First-principles data

r2SCAN+rVV10 predicts that the reaction S-S + CH3OH → S-OCH3 + H-S of one molecule with one S-S bond in amorphous GeS2 (at one 2.06 Å bond picked for a low transition state, with the attacked S bonded to 1 S and 1 Ge, and the leaving S to 1 S and 1 Ge at an angle of 100° to the bond, in the product) (remark: a learned potential made the glass; other bonds change too) has a net Bader charge of the sulfur atom under attack of 0.20 e, a Bader charge of the leaving sulfur of -0.28 e, a net Bader charge on the reacting molecule's O of -1.08 e and a net Bader charge on the transferring H of -0.01 e.